First-principles data

vacuum-separated HfO$_{2}$ (111) slab containing 5 cation planes and constructed from the non-centrosymmetric orthorhombic structure (space group Pca2_1), polar along c, each face carrying 1 × 2 Cl in place of 1 O per 45 Å²; one-shot HSE06 on r²SCAN+rVV10 orbitals and geometries (remark: not checked against measurements; includes the effect of the field from its faces' net charge); excess energy normalised to surface area, averaged over both sides, taking the crystal and free HCl and H$_{2}$O at 0 K as zero: 0.784 J/m^2; formation energy relative to bulk monoclinic P21/c and gas-phase HCl and H$_{2}$O at 0 K: 291.6 meV per cation; total-energy change per oxygen atom of the bare film replaced by 2 Cl, with uptake of HCl and release of H$_{2}$O (exothermic if negative): -1.606 eV
vacuum-separated Hf$_{0.5}$Zr$_{0.5}$O$_{2}$ (111) slab containing 5 cation planes and constructed from the non-centrosymmetric orthorhombic structure (space group Pca2_1), polar axis c, Hf and Zr in alternate planes, with 1 × (O²⁻ added on the positive face and O²⁻ taken off on the negative face) per 45 Å² cell; LDA on r²SCAN+rVV10 geometries (remark: not checked against measurements; includes the effect of the field from its faces' net charge; it may have no barrier to the lower form; only metastable); slab energy in excess of the bulk crystal divided by the total area of both surfaces: 1.810 J/m^2; E$_{rel}$ (reference: bulk monoclinic P21/c): 555.9 meV per cation; surface charge-pair formation energy E$_{f}$ with respect to the clean film (per pair, negative when favoured): 1.243 eV
vacuum-separated ZrO$_{2}$ (010) slab containing 2 cation planes and constructed from the non-centrosymmetric orthorhombic structure (space group Pca2_1), polar axis: c, adsorbates: none; PBEsol on r²SCAN+rVV10 geometries (remark: not checked against measurements; the film left that phase as it relaxed, and what it became depends on the search); slab energy in excess of the bulk crystal divided by the total area of both surfaces: 1.261 J/m^2; E$_{rel}$ (reference: bulk monoclinic P21/c): 1107.1 meV per cation; absolute value of the vacuum-level discontinuity across the film: 0.00 eV